| crystal | system | method | remark | electron work function [eV] |
|---|---|---|---|---|
| tantalum niobium molybdenum selenide (TaNbMo2Se8) | free-standing 2D crystal, uniaxial strain of +1.5% in the sheet plane, transverse to the shortest primitive vector | PBE | - | 5.46 |
| niobium tin selenide (NbSnSe4) | free-standing 2D crystal | PBEsol | - | 5.38 |
| hafnium platinum selenide (HfPtSe10) | free-standing 2D crystal | HSE06 | doubtful: this k-mesh is coarse for a metal | 5.54 |
| copper(II) chloride | free-standing 2D crystal, under an in-plane biaxial strain of +1% | r2SCAN | doubtful | 6.75 |
| tantalum molybdenum sulfide (TaMoS4) | free-standing 2D crystal, under an in-plane biaxial strain of +4.5% | PBEsol | - | 6.14 |
| titanium diselenide | free-standing 2D crystal | HSE06 | doubtful: this k-mesh is coarse for a metal | 5.12 |
| tin ditelluride | free-standing 2D crystal | PBE | - | 5.10 |
| AsVSe4 | sheet, on the lattice of AsNbSe4 | LDA | doubtful | 5.47 |